crystal, symmetry, case, theory, remark, result
β-Si3N4(0001) with 6.0 NH2 and 6.0 NH per nm², -, "reaction N-SiH2(NEt2)* + N → N-SiH2(NEtCHMe)* + NH (hydrogen abstraction by a radical; following N-H* + SiH2(NEt2)2 → N-SiH2(NEt2)* + HNEt2; the grafted Si is bonded to one NH of the surface), 1.50 nm² cell", RPBE//r²SCAN+rVV10, not checked against measurements; no other adsorption site was searched, adsorption energy before reaction (negative if bound) -0.03 eV
α-cristobalite SiO2(101) surface with a single-silanol density of 4.9 nm⁻², -, "reaction B-O-H* + Hf(NMe2)4 → B-O-Hf(NMe2)3* + HNMe2 (next cycle's ligand exchange; following O-H* + BCl3 → O-BCl2* + HCl and then O-BCl2* + H2O → O-BCl(OH)* + HCl and then O-BCl(OH)* + H2O → O-B(OH)2* + HCl; the grafted B is bonded to one O of the surface), 1.63 nm² slab cell", rev-vdW-DF2//r²SCAN+rVV10, not checked against measurements, "adsorption energy before reaction (negative if bound) -1.70 eV; reaction energy (from the separated reactants to the separated products) -0.90 eV; reaction energy (from the separated reactants to the separated products, at the best site found) -1.22 eV; reaction energy (from the separated reactants to the adsorbed products, before desorption) -2.53 eV; desorption energy of the gaseous product 1.63 eV"
monoclinic HfO2, "P21/c, monoclinic", "point defect Cr(Hf), lowest-energy structure taken separately for each charge", DD-r²SCAN, not checked against measurements, "relaxation volume (charge -2, Fermi level at the valence band top) 4.9 Å³; relaxation volume (charge -2, Fermi level at the conduction band bottom) 2.4 Å³"
wet-etch step in which HCl in water breaks the Mo-O bond of the MoO3 cluster model MoO2(OH)-OMoO2OH, -, "reactants plus 3 explicit H2O, preformed etchant complex conc. 1 M, incoming group attaches to the metal first", ωB97M-V/SMD//B3LYP-D4, "this method missed its lab check; includes the metal's uptake of water; the metal may hold too few waters; forms with a further bridge, which can be much lower, were left out", electronic energy of the reactant complex relative to the separated reactants -63.3 kJ/mol; electronic energy of the first transition state relative to the separated reactants (Mo-Cl forms) -43.5 kJ/mol; electronic energy of the first intermediate relative to the separated reactants (with the bond whole and a new group other than water on the metal) -91.3 kJ/mol; electronic energy of the second transition state relative to the separated reactants (H transfer) -48.8 kJ/mol; electronic energy of the second intermediate relative to the separated reactants (with the bond whole and a new group other than water on the metal) -54.9 kJ/mol; electronic energy of the third transition state relative to the separated reactants (Mo-O breaks) -4.8 kJ/mol